AM05 run on tetragonal AlPt3 (P4/mbm, No. 127), W-on-Pt substitution (site 3 of 3), sublattice concentration 1/24 (remark: doubtful: the cells may differ in a second way, such as a distortion that only some of them made, so their differences needn't come from the stated change) finished: N(E) within ~0.4 eV of E_F = 0.528 states/eV per atom
HSE run on Ag2SrTe2(11-20) surface (P-3m1, No. 164), 11.6-Å-thick slab finished: CBM depth below vacuum = 2.9 eV
GGA-PBEsol run on FeTa(110) surface (Pm-3m, No. 221), 4.3-Å-thick slab (remark: doubtful) finished: work function φ = 4.5 eV
HSE run on Al7As3Sb4 (R3m), Se substituting for As (site 2 of 3), 1 in 12 finished: calculated maximum bandgap in the neighbourhood of the Fermi energy = 0.764 eV, calculated highest occupied to lowest unoccupied eigenvalue gap = 0.000 eV
GGA-PBEsol run on AlCu2IrSc4(10-10) surface (R-3m, No. 166), 5.3-Å-thick slab finished: N(E) within ~0.2 eV of E_F = 0.885 states/eV per atom
SOGGA run on Ti5Ru3 (P4/mmm), (110) surface, 6.5 Å film (remark: doubtful: it includes the strain energy of another functional's geometry) finished: specific surface energy = 2.6 J/m^2
PET-OMat-S (machine-learned potential) run on In5NiY3(10-10) surface (P-62m, No. 189), 12.8-Å-thick slab finished: specific surface energy = 0.8 J/m^2
GGA-PBEsol run on V3Pd2 (I4/mmm) finished: N(E) within ~0.4 eV of E_F = 0.893 states/eV per atom